Simulation summary

| Compound | Space group | Case | Method | Remark | Result |
|---|---|---|---|---|---|
| ordered Al$_{1.5}$Ga$_{0.5}$O$_3$ | Pm | - | PW91 | doubtful: it includes the strain energy of another functional's geometry | formation energy per atom -2.74 eV atom⁻¹ |
| AlGa$_2$N$_3$(1 0 0) | Imm2 | 6.3 Å slab | DFT (PBEsol) | - | surface energy per unit area 2.09 J/m2 |
| BaZrFe$_4$P$_4$ | C2/m | - | DFT (PBE) | - | unit cell dimension a 10.66 Å; unit cell dimension b 3.847 Å; lattice constant c 7.785 Å; theoretical density 6.411 g/cm³; ⟨d$_{NN}$⟩ 2.348 Å; conventional unit-cell parameter β 110.9 deg |
| CaZrCo$_4$Si$_4$ | C2/m | - | DFT (PBEsol) | - | shortest interatomic contact 2.199 Å |
| BiAlCa4 | P4mm, No. 99 | sodium on the calcium site (NaCa) (5-fold site), 1 in 16 | DFT (PBE) | - | density of states N(E) averaged over approximately E$_F$ ± 0.4 eV 0.618 states/eV per atom |
| zinc blende Si$_{0.5}$Ge$_{0.5}$ | - | N replacing Ge (N$_{\mathrm{Ge}}$), site fraction 1/16 | GFN1-xTB (tight binding) | - | calculated energy separation between the highest filled and lowest empty states 0.000 eV |
| CoNi$_2$Si$_6$(1 0 0) | I4/mmm | 3.8 Å slab | DFT (PBEsol) | - | ⟨d$_{NN}$⟩ 2.284 Å; slab thickness between the outermost nuclei 2.055 Å; shortest interatomic contact 2.262 Å |
| ordered Cd$_{0.25}$Zn$_{0.75}$O | Cm | - | DFT (PBEsol) | doubtful: the gap is so narrow that the bands may be inverted | harmonic mean of the directional hole effective masses 0.193 m0 |